Computed values

According to PET-OMat-S (machine-learned potential), RuPd2NiGe2 in P-4m2 has a lowest optical phonon frequency at Γ (imaginary shown as negative) of 68.75 cm⁻¹.
At the optB88-vdW level, Nb3W in Pm-3n (applied [001]–[110] shear of +1.12%) shows an average DOS within approximately ±0.2 eV of the Fermi level of 1.236 states/eV per atom, a strain energy per atom of -0.090 meV/atom and a shear stress of -0.070 GPa.
According to N12, SrTiIrIn in F-43m (remark: doubtful: the cell is unstable against strain in DFT) has a longitudinal wave velocity of the polycrystalline aggregate of 3.624 km/s, a transverse elastic wave velocity in the polycrystal of 1.262 km/s and a Debye temperature Θ_D from the average sound velocity of 159.1 K.
According to DFT (PBEsol), Ag2CdSnS2Se2 in Fmm2 has a lowest optical phonon frequency at Γ (imaginary shown as negative) of 29.12 cm⁻¹.